Computed values

Within r²SCAN+U, tetragonal TaMnBa2O6 (I4/mmm, No. 139) (absolute temperature 600 K) is found to have a lattice thermal conductivity (a) of 3.8 W/(m K), a lattice thermal conductivity (b) of 3.8 W/(m K) and a lattice thermal conductivity (c) of 2.8 W/(m K).

Within r²SCAN, rhombohedral TaLiTeO6 (R3, No. 146) (absolute temperature 600 K) is found to have a lattice thermal conductivity of 6.3 W/(m K), an isotopically pure lattice thermal conductivity of 6.4 W/(m K), a lattice thermal conductivity in 100 nm grains of 5.0 W/(m K), a lattice thermal diffusivity of 1.9 mm²/s, an isochoric heat capacity of 3.34 MJ/(m³ K) and a heat capacity weighted anharmonic linewidth percent of frequency of 3.9.

CaAg2V4O12 (P4/nbm) (at 300 K) was studied in r²SCAN, where its lattice thermal conductivity (a) equals 1.6 W/(m K), its lattice thermal conductivity (b) equals 1.6 W/(m K) and its lattice thermal conductivity (c) equals 1.8 W/(m K).

Within r²SCAN+U, cubic Sn3MnBa4O12 (Im-3m, No. 229) (absolute temperature 300 K) is found to have a lattice thermal conductivity of 6.1 W/(m K), an isotopically pure lattice thermal conductivity of 6.5 W/(m K), a lattice thermal conductivity in 100 nm grains of 4.3 W/(m K), a lattice thermal diffusivity of 2.4 mm²/s, an isochoric heat capacity of 2.53 MJ/(m³ K) and a heat capacity weighted anharmonic linewidth percent of frequency of 2.1.

Within r²SCAN+rVV10, monoclinic BeCsCl3 (C2/m, No. 12) (absolute temperature 300 K) is found to have a lattice thermal conductivity of 0.59 W/(m K), an isotopically pure lattice thermal conductivity of 0.60 W/(m K), a lattice thermal conductivity in 100 nm grains of 0.50 W/(m K), a lattice thermal diffusivity of 0.44 mm²/s, an isochoric heat capacity of 1.34 MJ/(m³ K) and a heat capacity weighted anharmonic linewidth percent of frequency of 5.9.

Within r²SCAN+U, Mn(CO3)2 (P21/c) (at 600 K) is found to have a lattice thermal conductivity of 4.0 W/(m K), an isotopically pure lattice thermal conductivity of 4.0 W/(m K), a lattice thermal conductivity in 100 nm grains of 3.4 W/(m K), a lattice thermal diffusivity of 1.2 mm²/s, an isochoric heat capacity of 3.32 MJ/(m³ K) and a heat capacity weighted anharmonic linewidth percent of frequency of 3.2.

monoclinic CuLaTe2 (P2_1/c, No. 14) (absolute temperature 300 K) was studied in r²SCAN+rVV10, where its lattice thermal conductivity (a) equals 1.2 W/(m K), its lattice thermal conductivity (b) equals 2.0 W/(m K) and its lattice thermal conductivity (c) equals 1.3 W/(m K).

Cs2Ni3S4 (P63/mmc) (at 600 K) was studied in r²SCAN+rVV10, where its lattice thermal conductivity (a) equals 2.2 W/(m K), its lattice thermal conductivity (b) equals 2.2 W/(m K) and its lattice thermal conductivity (c) equals 0.41 W/(m K).

rhombohedral Ba2MgB2O6 (R-3m, No. 166) (absolute temperature 300 K) was studied in r²SCAN, where its lattice thermal conductivity equals 3.2 W/(m K), its isotopically pure lattice thermal conductivity equals 3.2 W/(m K), its lattice thermal conductivity in 100 nm grains equals 2.8 W/(m K), its lattice thermal diffusivity equals 1.4 mm²/s, its isochoric heat capacity equals 2.29 MJ/(m³ K) and its heat capacity weighted anharmonic linewidth percent of frequency equals 2.8.

tetragonal RhGaCoO4 (P4_122, No. 91) (absolute temperature 600 K) was studied in r²SCAN+U, where its lattice thermal conductivity (a) equals 14 W/(m K), its lattice thermal conductivity (b) equals 14 W/(m K) and its lattice thermal conductivity (c) equals 15 W/(m K).

tetragonal NiBiSr2O6 (I4/m, No. 87) (absolute temperature 300 K) was studied in r²SCAN+U, where its lattice thermal conductivity (a) equals 2.1 W/(m K), its lattice thermal conductivity (b) equals 2.1 W/(m K) and its lattice thermal conductivity (c) equals 2.4 W/(m K).

rhombohedral Y2CSe (R-3m, No. 166) (absolute temperature 600 K) was studied in r²SCAN, where its lattice thermal conductivity (a) equals 4.4 W/(m K), its lattice thermal conductivity (b) equals 4.4 W/(m K) and its lattice thermal conductivity (c) equals 4.5 W/(m K).